Simulation summary

According to rev-vdW-DF2, S-site Ti in free-standing 1T-HfS2 single layer (remark: depends on the cell's size; the same atoms are lower as another defect; not checked against measurements) has a formation energy when neutral (from hcp Ti and α-S) of 4.51 eV.
At the HSE06 level, Zr on Mo's site beside an adatom of H in free-standing monolayer 2H-MoTe2 (remark: the same atoms are lower as another defect; a lower bound, as the guest's own compounds aren't counted; not checked against measurements) shows a formation energy when neutral (Mo-rich, with Zr from hcp Zr and H from H2 gas) of -0.60 eV and a formation energy when neutral (Te-rich, with Zr from hcp Zr and H from H2 gas) of -1.60 eV.
According to HSE06, nickel atom replacing molybdenum next to a missing sulfur atom in a free-standing 2H-MoS2 monolayer (remark: a hybrid suits the metal reservoir poorly; a lower bound, as the guest's own compounds aren't counted; not checked against measurements) has a formation energy when neutral (Mo-rich, with Ni from fcc Ni) of 4.26 eV and a formation energy when neutral (S-rich, with Ni from fcc Ni) of 2.80 eV.
At the r2SCAN+rVV10 level, substitutional Al on the Ge site in a freestanding puckered GeS monolayer (remark: not checked against measurements) shows a formation energy when neutral (from fcc Al and diamond-structure Ge) of -0.70 eV.
According to rev-vdW-DF2, Ga on In's site beside a vacancy of Se in free-standing monolayer InSe (remark: a lower bound, as the guest's own compounds aren't counted; not checked against measurements) has a formation energy when neutral (In-rich, with Ga from solid Ga) of 1.23 eV and a formation energy when neutral (Se-rich, with Ga from solid Ga) of 1.23 eV.
At the HSE06 level, the F_S/V_S complex (vacancy on the opposite side of the layer) in free-standing monolayer 2H-WS2 (remark: the same atoms are lower as another defect; a lower bound, as the guest's own compounds aren't counted; not checked against measurements) shows a formation energy when neutral (W-rich, with F from F2 gas) of 0.22 eV and a formation energy when neutral (S-rich, with F from F2 gas) of 2.97 eV.
According to rev-vdW-DF2, Sn_W–H_ad complex in free-standing monolayer 2H-WSe2 (remark: the same atoms are lower as another defect; a lower bound, as the guest's own compounds aren't counted; not checked against measurements) has a formation energy when neutral (W-rich, with Sn from α-Sn and H from H2 gas) of 4.46 eV and a formation energy when neutral (Se-rich, with Sn from α-Sn and H from H2 gas) of 2.98 eV.